DFT results

[DFT (PBE)] Sn2InAu(110) surface (space group P4/mmm), 9.7 Å thick: work function = 4.2 eV
[DFT (PBEsol)] NiCoB2(110) surface (space group Amm2), 5.2 Å thick: work function = 5.4 eV
[DFT (LDA)] SbAs, (11-20) film, about 10 Å thick, with Sn for the outermost Sb: work function = 4.8 eV
[DFT (PBEsol)] ZrHf5N6(100) surface (space group C2/m), 6.8 Å thick (remark: doubtful): work function = 2.3 eV
[DFT (LDA)] NbP (space group I41md), (110) surface, 5.8 Å film: work function = 4.1 eV
[optB86b-vdW] FeB-type TiSi(100) surface, 12.9 Å thick: work function = 3.2 eV
[DFT (PBEsol)] ZrTiSi2 (space group Pmc21), (010) surface, 5.1 Å film: work function = 4.0 eV
[DFT (PBEsol)] CdSnAs2 (space group R-3m), (11-20) surface, 8.0 Å film: work function = 4.7 eV